First-principles data

At the r²SCAN level, a V_O–2F complex near the a-SiO2/a-InGaZnO4 interface in model 2 (within non-crystalline SiO2, 5.7 Å from interface no. 2) (remark: one site in one model; shallow levels aren't counted) shows a q for E_VBM ≤ E_F ≤ E_CBM in a-InGaZnO4 of 0.00 e.